## Ti at the Cu(111)/Ru(0001) coincidence interface, Γ = 1/0.72 atoms/nm², 13:12 interface supercell, twisted by 16.1°, Ru lattice strained -2.7% and -2.7%
DFT-PBEsol results
remark: not checked against measurements; an idealized interface, with no sites tried inside the Ru
ΔE_seg for the most stable segregation site, bulk Cu substitutional reference (negative = attractive): -0.96 eV